formula & theory & remark & log10 of the rate constant of the forward reaction in s⁻¹ at 200 °C & log10 of the rate constant of the forward reaction in s⁻¹ at 300 °C & log10 of the rate constant of the forward reaction in s⁻¹ at 400 °C & log10 of the reverse rate constant in s⁻¹ at 300 °C, per site at unit coverages \\
\hline
the reaction SiH* → H* + Si* on Sc/Si-terminated ScSi(010) (axes c < a < b) & harmonic transition-state theory on RPBE//rev-vdW-DF2 & the program warned about an electronic state & 8.9 & 9.6 & 10.2 & 7.4 \\